Computed values

compound	symmetry	functional	V/N [Å^3/atom]
Rh2CuInB	P4/mmm	MACE-MPA-0 (machine-learned potential)	13.8
tetragonal Zn4Rh2La	I4/mmm, No. 139	r2SCAN meta-GGA	16.3
In6PAs5	C222	DFT (PBEsol)	27.7
orthorhombic NiZnYGe2	F222, No. 22	BEEF-vdW	17.3